Simulation summary

According to rev-vdW-DF2, Al(CH3CH(CH2)CH3)3 adsorbed on Al-terminated RuAl(100) precovered with 1.9 acac per nm² (1.61 nm² cell, acac: acetylacetonate) (remark: this method missed its lab check on clean surfaces) has an energy of adsorption (negative = exothermic) of -1.86 eV.
According to RPBE-D3//r²SCAN+rVV10, BCl3/TiO2-terminated tetragonal SrTiO3(001) (clean) (molecularly adsorbed at 0.83 per nm²) (remark: not checked against measurements; the real surface's reconstruction is left out) has an adsorption energy, defined as E(adsorbate/surface) − E(surface) − E(free adsorbate) of -2.05 eV.
At the RPBE//rev-vdW-DF2 level, Mo(PhMe)2 adsorbed on Mo(110) precovered with 9.1 CO per nm² (1.75 nm² of surface per periodic cell) (remark: the same calculation in rev-vdW-DF2 missed its lab check on clean surfaces) shows an energy of adsorption (negative = exothermic) of 1.33 eV and a ΔΔE_ads vs. clean surface (positive = weaker binding) of 1.29 eV.
According to r²SCAN+rVV10//rev-vdW-DF2, AlI3 on the Al/Ni-terminated (110) surface of NiAl at an initial CO coverage of 8.5 nm⁻² (0.94 nm² of surface per periodic cell) (remark: the same calculation in rev-vdW-DF2 missed its lab check on clean surfaces) has an energy of adsorption (negative = exothermic) of -0.62 eV.
According to RPBE//rev-vdW-DF2, N2 adsorbed on Ru(0001) precovered with 2.0 CH2CHCHCH2 per nm² (1.02 nm² cell) (remark: the same calculation in rev-vdW-DF2 missed its lab check on clean surfaces) has an energy of adsorption (negative = exothermic) of -0.34 eV and a ΔΔE_ads vs. clean surface (positive = weaker binding) of -0.03 eV.
At the vdW-DF2 level, SiF4/Pd(111), clean surface (molecularly adsorbed at 0.95 per nm²) (remark: the same calculation in r2SCAN+rVV10 missed its lab check) shows an adsorption energy, defined as E(adsorbate/surface) − E(surface) − E(free adsorbate) of -0.24 eV.
At the rev-vdW-DF2 level, AlI3(ads) on (Al,Co)-terminated CoAl(110) with Cl preadsorbed at 6.6 nm⁻² (0.91 nm² of surface per periodic cell) (remark: this method missed its lab check on clean surfaces; the layer rearranges into a higher form than its reference, and a lower one may exist) shows an energy of adsorption (negative = exothermic) of -1.58 eV.
At the ωB97M-V//r²SCAN+rVV10 level, SiMe3(NMe2) adsorbed on GaAs(110), with one OH on each top Ga and one H on each top As (molecularly adsorbed at 0.74 per nm²) (remark: not checked against measurements; the surface is metastable, as it has a lower form; at best metastable, as a reacted form is lower in r2SCAN+rVV10) shows an adsorption energy, defined as E(adsorbate/surface) − E(surface) − E(free adsorbate) of -0.74 eV.
At the RPBE-D3//r²SCAN+rVV10 level, RuCp2 adsorbed on β-Si3N4(0001) with 6.0 Si-H and 6.0 NH per nm² (coverage 0.67 per nm², intact) (remark: not checked against measurements) shows an adsorption energy, defined as E(adsorbate/surface) − E(surface) − E(free adsorbate) of -0.63 eV.
At the RPBE-D3//r²SCAN+rVV10 level, SiMe3(NMe2) adsorbed on GaN(10-10), with one OH on each top Ga and one H on each top N (molecularly adsorbed at 1.01 per nm²) (remark: not checked against measurements) shows an adsorption energy, defined as E(adsorbate/surface) − E(surface) − E(free adsorbate) of -0.76 eV.
According to ωB97M-V//r²SCAN+rVV10, CO2 adsorbed on bare bixbyite Y2O3(111) (coverage 0.52 per nm², intact) has an adsorption energy, defined as E(adsorbate/surface) − E(surface) − E(free adsorbate) of -1.75 eV.
According to rev-vdW-DF2//r²SCAN+rVV10, NO/hydroxylated bixbyite In2O3(111), bridging OH density 3.4 nm⁻² (molecularly adsorbed at 0.56 per nm²) (remark: not checked against measurements) has an adsorption energy, defined as E(adsorbate/surface) − E(surface) − E(free adsorbate) of -0.37 eV.
According to rev-vdW-DF2, H2 adsorbed on Al/Ir-terminated IrAl(110) precovered with 11.7 H per nm² (1.02 nm² cell) (remark: this method missed its lab check on clean surfaces) has an energy of adsorption (negative = exothermic) of -0.06 eV.
At the ωB97M-V//r²SCAN+rVV10 level, CF2 on a hydroxylated MgO(111) slab, bridging OH density 13.1 nm⁻² (molecularly adsorbed at 1.09 per nm²) (remark: not checked against measurements; at best metastable, as a reacted form is lower in r2SCAN+rVV10) shows an adsorption energy, defined as E(adsorbate/surface) − E(surface) − E(free adsorbate) of -0.59 eV.
According to r²SCAN+rVV10//rev-vdW-DF2, the SiH2I2 adsorbate on the Si termination of NbSi2(10-12) with an existing N(CH3)2 adlayer (3.9 N(CH3)2 nm⁻²) (1.53 nm² of surface per periodic cell) (remark: the same calculation in rev-vdW-DF2 missed its lab check on clean surfaces; an adsorbed state may be short-lived; it may split as it lands) has an energy of adsorption (negative = exothermic) of -0.39 eV.
According to RPBE//rev-vdW-DF2, CH3 adsorbed on Si-terminated tetragonal MoSi2(112) precovered with 2.4 (CH3)3CN per nm² (1.65 nm² of surface per periodic cell) (remark: the same calculation in rev-vdW-DF2 missed its lab check on clean surfaces) has an energy of adsorption (negative = exothermic) of -1.83 eV.
At the ωB97M-V//r²SCAN+rVV10 level, C2H4 on the Ge(100)-(2×1):H surface, one H on every dimer atom (molecularly adsorbed at 0.78 per nm²) (remark: not checked against measurements; at best metastable, as a reacted form is lower in r2SCAN+rVV10) shows an adsorption energy, defined as E(adsorbate/surface) − E(surface) − E(free adsorbate) of -0.20 eV.
At the rev-vdW-DF2//r²SCAN+rVV10 level, CF2 adsorbed on Si(111), with one OH on each top Si atom (coverage 0.87 per nm², intact) (remark: not checked against measurements; an idealized termination; at best metastable, as a reacted form is lower in r2SCAN+rVV10) shows an adsorption energy, defined as E(adsorbate/surface) − E(surface) − E(free adsorbate) of -0.41 eV.
At the RPBE//rev-vdW-DF2 level, Si2H6 adsorbed on Ni-terminated δ-Ni2Si(100) (axes b < a < c) precovered with 2.9 CH2CHCH2 per nm² (1.05 nm² cell) (remark: the same calculation in rev-vdW-DF2 missed its lab check on clean surfaces; the layer rearranges into a higher form than its reference, and a lower one may exist; it may split as it lands) shows an energy of adsorption (negative = exothermic) of -0.55 eV and a ΔΔE_ads vs. clean surface (positive = weaker binding) of 1.51 eV.
According to HSE06-D3//r²SCAN+rVV10, SiMe2(NMe2)2 adsorbed on amorphous HfO2 with 6.7 F per nm² (molecularly adsorbed at 0.84 per nm²) (remark: not checked against measurements; one small patch, and a learned potential made the glass; the surface is metastable, as it has a lower form) has an adsorption energy, defined as E(adsorbate/surface) − E(surface) − E(free adsorbate) of -1.96 eV.
At the r²SCAN+rVV10//rev-vdW-DF2 level, SiH3Cl adsorbed on Si-terminated Mo3Si(110) precovered with 8.9 Cl per nm² (1.35 nm² cell) (remark: the same calculation in rev-vdW-DF2 missed its lab check on clean surfaces) shows an energy of adsorption (negative = exothermic) of -0.33 eV.
According to rev-vdW-DF2, F adatom on Rh(111) precovered with 11.9 F atoms per nm² (1.01 nm² of surface per periodic cell) (remark: this method missed its lab check on clean surfaces) has an energy of adsorption (negative = exothermic) of -2.38 eV and a ΔΔE_ads vs. clean surface (positive = weaker binding) of 1.39 eV.
According to ωB97M-V//r²SCAN+rVV10, ZnEt2 adsorbed on fluorinated monoclinic ZrO2(001), with 7.5 bridging F per nm² (molecularly adsorbed at 0.93 per nm²) (remark: not checked against measurements) has an adsorption energy, defined as E(adsorbate/surface) − E(surface) − E(free adsorbate) of -1.23 eV.
According to HSE06-D3//r²SCAN+rVV10, N2 adsorbed on fluorinated rutile TiO2(110), with 5.2 terminal F and 5.2 bridging F per nm² (coverage 0.87 per nm², intact) (remark: not checked against measurements; depends on the slab's thickness; the surface is metastable, as it has a lower form) has an adsorption energy, defined as E(adsorbate/surface) − E(surface) − E(free adsorbate) of -0.14 eV.